* 5:1:6 amorphous In-Ga-Zn oxide (In:Ga:Zn atomic ratio): HSE06 (remark: a learned potential made the glass; this method's gaps are too narrow, to judge by measurements; larger cells give narrower gaps) calculated gap with tail states 2.17 eV